Simulation summary

Compound	Symmetry	Case	Method	Result
ZnIn₂SnO₆	P-3m1	-	r2SCAN+rVV10	E_f -1.67 eV/atom
HgCd₂BeTe₄	I-42m	compare: mixture	BEEF-vdW against the same mixture relaxed again	reaction energy for formation from competing phases with the BEEF-vdW functional 22 meV per atom
LaBiO₂	Cmcm	-	r2SCAN+rVV10	magnetic moment per atom 0.00 μB/atom
GeNbSbO₅	P2₁	-	r2SCAN+rVV10	calculated energy gap 0.11 eV